DFT results

We ran r²SCAN on Al2Ga2N2PAs (Pm) (3 + 3 superlattice) and found that its electronic density of states near the Fermi level (within about 0.4 eV) is 0.084 states/eV per atom.

When Hg4Se2TeS (P3m1) (1 + 1 superlattice) is calculated with MACE-MPA-0 (machine-learned potential), the modulus of rigidity (Hill average) is 13.26 GPa, the isotropic Young's modulus in the Voigt–Reuss–Hill (VRH) scheme is 35.77 GPa, the elastic stiffness constant C11 is 58.16 GPa, the elastic stiffness constant C12 is 33.61 GPa, the elastic stiffness constant C13 is 26.36 GPa and the elastic stiffness constant C33 is 65.19 GPa.

When CrMoN2 (P3m1) (2 + 2 superlattice) is calculated with r²SCAN, the electronic density of states near the Fermi level (within about 0.4 eV) is 0.508 states/eV per atom.

When ordered Mg0.25Cd0.25Zn0.5O (Pm) (2 + 2 superlattice) is calculated with GGA-PBE, the direction-averaged hole mass m_h (harmonic mean) is 0.607 m₀.

We ran GGA-PBEsol on ScAlO3 (Cm) and found that its formation energy from the elements is -3.24 eV/atom.

When Mg3SbAs (P2/c) (2 + 2 superlattice) is calculated with PET-MAD-S 1.6 (machine-learned potential), the bulk modulus B_0 is 49 GPa.

We ran GGA-PBEsol on Sc2TaVAl2As2 (Pm) (1 + 1 superlattice) and found that its mean atomic volume is 16.7 Å³/atom.

When TiAl (P-6m2) (1 + 1 superlattice) is calculated with revPBE, the intraband plasma frequency ω_p (isotropic average) is 4.686 eV, the intraband plasma energy for polarisation parallel to the basal plane is 5.144 eV, the Drude plasma frequency for light polarized along c is 3.599 eV, the (ρλ)_avg over directions is 7.813 10⁻¹⁶ Ω m², the basal-plane resistivity scaling figure of merit (ρ_0λ) is 6.634 10⁻¹⁶ Ω m² and the bulk resistivity × MFP, c direction is 12.12 10⁻¹⁶ Ω m².

When a sheet of GaSe (two layers, turned 180°, Se over a hollow) is calculated with PBE+D3(BJ), the ionization potential (IP) is 5.43 eV.

When HfSeTe (C2/m) is calculated with PBE+D3(BJ), the formation energy from the elements is -1.07 eV/atom.

When a sheet of GeSe is calculated with DFT-LDA (remark: doubtful), the ionization potential (IP) is 6.09 eV.

When Be2YNbGe2 (P-3m1) is calculated with optB88-vdW (remark: doubtful: it includes the strain energy of another functional's geometry), the formation energy from the elements is -0.46 eV/atom.

We ran GGA-PBEsol on TiVCo4Sn2 (P4/nmm) (2 + 2 superlattice) and found that its mean atomic volume is 13.3 Å³/atom.

We ran PW91 on NaNbO3 (Amm2) and found that its calculated electronic band gap is 2.17 eV. As measured, NaNbO3 (Pbcm) has a band gap of 3.4 eV (approximate typical value).

When BaAl2Ga2 (Fmmm) (3 + 3 superlattice) is calculated with GGA-PBEsol (remark: doubtful: differences from other cells or methods may come from unequal k-meshes, smearings or other settings), the electronic density of states near the Fermi level (within about 0.4 eV) is 0.278 states/eV per atom.

We ran PBE+D3(BJ) on a sheet of ZnAl2S4 (two layers, turned 180°, S over Al) and found that its lattice parameter a is 3.631 Å, its mean NN distance is 2.281 Å, its thickness d from the bottommost to the topmost atom is 20.79 Å and its spacing d between monolayer centers in the bilayer is 11.79 Å.

When MoVTe2Se2 (P3m1) is calculated with rev-vdW-DF2, the mean atomic volume is 22.6 Å³/atom.

When Ba2AsPBr2 (P1) (1 + 1 superlattice) is calculated with SevenNet-l3i5 (machine-learned potential), the mean atomic volume is 34.1 Å³/atom.

When TiNbRu4Al2 (P4/mmm) (1 + 1 superlattice) is calculated with GGA-PBE, the formation energy from the elements is -0.67 eV/atom.

When ZrHfCN (P4/mmm) is calculated with r²SCAN, the D_calc is 9.995 g/cc, the mean NN distance is 2.306 Å, the lattice parameter a is 3.262 Å, the lattice constant c is 4.618 Å and the average distance between Zr and its 6 nearest neighbours is 2.307 Å.

When a sheet of Bi2Se2Te (two layers, parallel, Se over Bi) is calculated with PBE+D3(BJ), the calculated minimum direct band gap is 0.868 eV.

When a sheet of HfSTe is calculated with r²SCAN, the calculated electronic band gap is 0.28 eV.

When CdAg (P-6m2) (1 + 1 superlattice) is calculated with DFT-LDA, the electronic density of states near the Fermi level (within about 0.4 eV) is 0.300 states/eV per atom.

When Zr2HfTaGe4 (Pmmm) (2 + 2 superlattice) is calculated with GGA-PBE, the formation energy from the elements is -0.42 eV/atom.

We ran PET-MAD-S 1.6+D3(BJ) (machine-learned potential) on Al2AsPS4Se4 (P-4) (2 + 2 superlattice) and found that its modulus of rigidity (Hill average) is 8.84 GPa, its isotropic Young's modulus in the Voigt–Reuss–Hill (VRH) scheme is 22.87 GPa, its elastic stiffness constant C11 is 63.92 GPa, its elastic stiffness constant C12 is 1.44 GPa, its elastic stiffness constant C13 is 11.09 GPa and its elastic stiffness constant C33 is 16.85 GPa.

When MoVS2TeSe (P3m1) (2 + 2 superlattice) is calculated with DFT-LDA, the net magnetic moment μ is 0.06 μ_B/atom.

When LiCuClBr (Pm) (1 + 1 superlattice) is calculated with HSE, the calculated electronic band gap is 2.56 eV.

We ran PBE+D3(BJ) on PtPdTe2SeS (Pm) (1 + 1 superlattice) and found that its formation energy from the elements is -0.36 eV/atom.

We ran GGA-PBE on GdScO3 (P3m1) (1 + 1 superlattice) and found that its D_calc is 6.409 g/cc, its mean NN distance is 2.175 Å, its lattice parameter a is 3.581 Å, its lattice constant c is 5.839 Å, its average distance between Gd and its 7 nearest neighbours is 2.384 Å and its average distance between Sc and its 7 nearest neighbours is 2.315 Å. Experiment gives GdScO3 (perovskite, Pnma) a density of 6.638 g/cm³ (from unit-cell volume).

We ran DFT-LDA on Au2Bi2PNCl2 (R3m) (1 + 1 superlattice) (remark: doubtful: it includes the strain energy of another functional's geometry) and found that its formation energy from the elements is 0.17 eV/atom.

When a sheet of ZrS2 is calculated with DFT-LDA, the formation energy from the elements is -1.70 eV/atom.

We ran WC on Cu2RhNiAl4 (Pmm2) and found that its electronic density of states near the Fermi level (within about 0.4 eV) is 0.316 states/eV per atom.